First-principles data

[PET-OMat-S (machine-learned potential)] MgPb5S2Se3Te (I4mm) (remark: doubtful: the cell and its end members may not have kept one structure): enthalpy of mixing ΔH_mix from the P4/mmm end members Pb5MgSe3S3 and Pb5MgTe3Se3 = 8.859 meV/atom